AlB2N2P (I-4m2, tetragonal); DFT-PBEsol; Hill shear modulus 165.4 GPa; isotropic Young's modulus in the Voigt–Reuss–Hill (VRH) scheme 395.3 GPa; c11 468.8 GPa; c12 34.16 GPa
Ca-Pt-Ga compound Ca3Pt4Ga2 (C2/m, monoclinic); SevenNet-l3i5 (machine-learned potential); Hill shear modulus 26.32 GPa; isotropic Young's modulus in the Voigt–Reuss–Hill (VRH) scheme 71.04 GPa; ν_VRH 0.349; longitudinal sound velocity v_l (polycrystalline) 3.561 km s⁻¹; transverse sound velocity v_t of the polycrystalline aggregate 1.714 km s⁻¹; θ_D from the mean sound velocity 206.6 K